Calculated properties

With DFT-LDA, we obtain for As2La2O2TiZn (#115) (ε = +1.5% along [100], all other strain components zero) a density of states within about 0.2 eV of the Fermi level of 0.554 states/eV per atom.
Calculations on YCr2Ga2 (I4/mmm) with mBEEF yield a density of states within about 0.2 eV of the Fermi level of 0.608 states/eV per atom and a largest spin moment on one atom of 3.610 μB.
With SOGGA11, we obtain for Ge2Ni2Y (#129) a density of states within about 0.2 eV of the Fermi level of 0.635 states/eV per atom.
With rMS-RPBEl, we obtain for Nb3Au (Pm-3n) (+1.5% uniaxial strain along [001]) a density of states within about 0.2 eV of the Fermi level of 1.464 states/eV per atom.
Calculations on silicon carbide (#115) (under biaxial strain of -0.5% in the (001) plane) with N12 yield a density of states within about 0.2 eV of the Fermi level of 0.183 states/eV per atom, an energy relative to the unstrained cell of 0.658 meV/atom and a mean in-plane stress, positive in tension of -1.881 GPa.
Calculations on IrPt5TaW (#38) with hybrid DFT (HSE06) yield a density of states within about 0.2 eV of the Fermi level of 0.379 states/eV per atom, a shear modulus (Hill average) of 116.7 GPa, a Young's modulus (Hill average) of 311.2 GPa, a Poisson's ratio (Hill average) of 0.333, a longitudinal speed of sound in a polycrystal of 4.715 km/s and a transverse speed of sound in a polycrystal of 2.359 km/s.
With DFT (PBEsol), we obtain for Co7Mn (#225) ((110) plane strained biaxially by +1%, remaining dimensions unchanged) (remark: doubtful) a density of states within about 0.2 eV of the Fermi level of 1.363 states/eV per atom, a spin polarisation near the Fermi level of -33.58 % and a mean in-plane stress, positive in tension of 3.997 GPa.
Calculations on AgCo8Ni (#156) (under biaxial strain of +3% in the (11-20) plane) with DFT-LDA yield a density of states within about 0.2 eV of the Fermi level of 0.886 states/eV per atom, a spin polarisation near the Fermi level of -61.15 % and a largest spin moment on one atom of 1.596 μB.
Calculations on IrRu3Zr2 (#166) with SCAN (remark: doubtful: the average over energy may be far from the value at the Fermi level itself, and can even change the other way) yield a density of states within about 0.2 eV of the Fermi level of 1.056 states/eV per atom.
Calculations on CSn2 (#225) with DFT-LDA yield a density of states within about 0.2 eV of the Fermi level of 0.263 states/eV per atom and a mean Fermi velocity of 7.564 10⁵ m/s.
Calculations on La2Ni2SnSiAs2 (P4mm) (+1% biaxial strain in the (001) plane) with rev-vdW-DF2 yield a density of states within about 0.2 eV of the Fermi level of 0.630 states/eV per atom.
With WC, we obtain for α-titanium (under biaxial strain of +1% in the (11-20) plane) a density of states within about 0.2 eV of the Fermi level of 1.204 states/eV per atom and a mean Fermi velocity of 2.464 10⁵ m/s.
Calculations on Fe5Si (#164) (under biaxial strain of -1% in the (0001) plane) with v2-sregTM yield a density of states within about 0.2 eV of the Fermi level of 0.748 states/eV per atom, a spin polarisation near the Fermi level of -18.20 % and a largest spin moment on one atom of 2.326 μB.
Calculations on Ba2PtO2F2 (I4/mmm) with rVV10 yield a density of states within about 0.2 eV of the Fermi level of 0.431 states/eV per atom.
With hybrid DFT (HSE06), we obtain for ZrS (P4/nmm) a density of states within about 0.2 eV of the Fermi level of 0.501 states/eV per atom and a mean Fermi velocity of 5.957 10⁵ m/s.
With DFT (r2SCAN), we obtain for Sc4Zr2Al2SiC (I4/mmm) (-2.4% uniaxial strain along [100]) a density of states within about 0.2 eV of the Fermi level of 0.445 states/eV per atom, an energy relative to the unstrained cell of 4.847 meV/atom and a uniaxial stress, positive in tension of -3.080 GPa.